DFT results

[SevenNet-0 (machine-learned potential)] ZnTa3B8 in P6/mmm: frequency of the lowest Γ-point optical mode (negative values denote imaginary frequencies) = -116.6 cm-1